formula; symmetry; case; functional; remark; result
Ni2Ge3O8(100); C2/m, monoclinic; top layer Ni, then 2 O, from the bulk band edges; r2SCAN+U; -; electron affinity χ 2.75 eV
sodium aluminum hexafluoride(001); Immm, orthorhombic; top layer NaF, then NaAlF4; r²SCAN; -; "energy of filled surface states above the top of the valence band 0.32 eV; half the trace of the surface stress tensor (tensile positive) 0.0 N/m"
Li3NbO4; I-43m; (110) surface, ending in Li2O2 over Li2Nb, from the bulk band edges; HSE06; -; electron affinity χ 1.76 eV
Sr3GeO5; P4/ncc; O vacancy, site 4c at 0.25 0.25 0.29; r2SCAN with HSE06 band edges; further charges may be stable; "ZPL for capture of a valence-band hole (initial charge state +1) 2.90 eV; lattice relaxation energy for hole capture by the +1 charge state 1.09 eV; average phonon energy for hole capture in charge state +1 40 meV; lower-bound estimate of the Huang–Rhys parameter S for hole trapping in charge state +1 27.2; classical barrier for nonradiative hole capture in charge state +1 0.75 eV; peak photon energy emitted if hole capture by the +1 charge state is radiative 1.81 eV"
C10H8Br4CdN2; P21/c; (010) surface, ending in H over Br, C (out of CN), half a plane of C, H, half a plane of C, half a plane of C, H, half a plane of C, N (out of CN), H and Br, from the bulk band edges; HSE06; -; valence band maximum below the vacuum level 5.63 eV
InAsS3; Pnma, orthorhombic; native arsenic interstitial, at the defect's most favorable μ limit; r2SCAN+rVV10 with HSE06 band edges; -; formation energy with the Fermi level at midgap 0.20 eV
Cs2Ac2ZrSe6; C2/m; Hf on Ac's site, in the growth that favours it most; r2SCAN+rVV10 with HSE06 band edges; further charges may be stable; formation energy with the Fermi level at midgap -0.26 eV
CaBiO(CO3)F; Pcca, orthorhombic; oxygen vacancy, 4d (0.25, 0, 0.0), growth limit minimizing the defect's ΔHf; r2SCAN with HSE06 band edges; "further charges may be stable; The perfect crystal gains by a distortion that a defect or a carrier set off in another calculation, so it is probably unstable at 0 K, and these numbers are for the undistorted form"; formation energy with the Fermi level at midgap -0.14 eV